DFT results

## entrance-channel complex for gas-phase formation of Ta(SiBrCl₂)Br₄ from TaBr₅ and SiCl₂ by insertion, spin-zero state
ωB97M-V//ωB97X-D3(BJ) results
remark: not checked against measurements
enthalpy minus the summed enthalpies of the isolated reactants, all at 298 K: -63.1 kJ mol⁻¹

## the product complex of the gas-phase abstraction MoOCl4 + CH3 → MoOCl3 + CH3Cl, doublet
r2SCAN-D4//ωB97X-D3(BJ) results
remark: not checked against measurements
enthalpy minus the summed enthalpies of the isolated reactants, all at 298 K: -149.1 kJ mol⁻¹

## reactant-side complex (gas-phase silylation, ScBr₃ + SiH₂Cl₂ → Sc(SiHCl₂)Br₂ + HBr), spin-zero state
r2SCAN-D4//ωB97X-D3(BJ) results
remark: not checked against measurements
enthalpy minus the summed enthalpies of the isolated reactants, all at 298 K: -65.8 kJ mol⁻¹

## the product complex of the gas-phase protolysis Nb((CH3)3CN)(N(CH3)2)3 + HCOOH → Nb((CH3)3CN)(N(CH3)2)2(HCOO) + HN(CH3)2, singlet
ωB97M-V//ωB97X-D3(BJ) results
remark: not checked against measurements
enthalpy minus the summed enthalpies of the isolated reactants, all at 298 K: -159.8 kJ mol⁻¹

## reactant-complex minimum on the gas-phase potential energy surface for the protolysis TiF₄ + HN(CH₃)₂ → Ti(N(CH₃)₂)F₃ + HF, spin-zero state
ωB97M-V//ωB97X-D3(BJ) results
remark: not checked against measurements
enthalpy minus the summed enthalpies of the isolated reactants, all at 298 K: -92.7 kJ mol⁻¹

## the reactant complex of the gas-phase ligand exchange MoF6 + AlH(CH3)2 → MoHF5 + Al(CH3)2F, singlet
ωB97M-V//ωB97X-D3(BJ) results
remark: not checked against measurements
enthalpy minus the summed enthalpies of the isolated reactants, all at 298 K: -18.3 kJ mol⁻¹

## product complex of the gas-phase reaction HfCpCl3 + SiH(OSiH3)3 → HfHCl3 + Si(OSiH3)3(cyclo[CHCHCHCHCH]), singlet; second reactant: a molecular model of a hydride; surface modeled: silica
PBE0-D3(BJ)//ωB97X-D3(BJ) results
remark: not checked against measurements
enthalpy minus the summed enthalpies of the isolated reactants, all at 298 K: 93.5 kJ mol⁻¹

## pre-reactive complex of the abstraction CoCl₂ + H → CoCl + HCl in the gas phase, spin triplet
PBE0-D3(BJ)//ωB97X-D3(BJ) results
remark: not checked against measurements
enthalpy minus the summed enthalpies of the isolated reactants, all at 298 K: -114.1 kJ mol⁻¹